Within harmonic transition-state theory on RPBE//rev-vdW-DF2, OCHCHCO(a) → OCCHCO(a) + H(a) on the Rh(100) facet is found to have a log10 of the forward rate constant in s⁻¹ (200 °C) of 10.1, a log10 of the forward rate constant in s⁻¹ (300 °C) of 10.8, a log10 of the forward rate constant in s⁻¹ (400 °C) of 11.2, a log10 of the backward rate constant in s⁻¹ (300 °C, per site at unit coverages) of 8.2 and a log10 of the reaction probability per collision from the gas (300 °C) of 0.0.

Within HSE06 (relaxed in HSE06), H at an interstitial site in amorphous Sn-Zn oxide (Sn:Zn = 1:2 at. ratio) (mean of the values at the individual sites) (remark: a learned potential made the glass; not checked against measurements; leaves out levels buried in the valence band, so may be too shallow; some of its traps are shallow in r2SCAN, and may ionise in a larger cell) is found to have a filled Kohn-Sham defect level relative to the conduction band minimum (charge -1, as a hydroxyl beside two trapped electrons) of -1.05 eV.

Within GGA-PBEsol, interstitial N in a stack of amorphous ZrO2 between TiN(001) electrodes with 5.2 more O per nm² (0.9 Å from the electrode's outer plane at interface 1, 8.6×10¹³ per cm²) (remark: one site in one model; not checked against measurements) is found to have a formation energy at the electrode's Fermi level (against N2 molecules) of 1.61 eV.

A Ru-for-Al substitution in zinc-blende aluminum monophosphide [F-43m, cubic] (1×10²⁰ cm⁻³ of defects in the +1 charge state, neglecting phonon-carrier scattering) was studied in PBEsol (partly with r²SCAN force constants) + T-matrix and Boltzmann transport (remark: the same calculation in r2SCAN missed its lab check on dopants that give free carriers), where its mean phonon-defect scattering rate from the mass change alone (1 THz) equals 0.39 ns⁻¹, its mean phonon-defect scattering rate from the mass change alone (1.5 THz) equals 3.1 ns⁻¹, its mean phonon-defect scattering rate from the mass change alone (2 THz) equals 22 ns⁻¹, its mean phonon-defect scattering rate from the mass change alone (3 THz) equals 120 ns⁻¹, its mean phonon-defect scattering rate from the mass change alone (4 THz) equals 48 ns⁻¹ and its mean phonon-defect scattering rate from the mass change alone (6 THz) equals 36 ns⁻¹.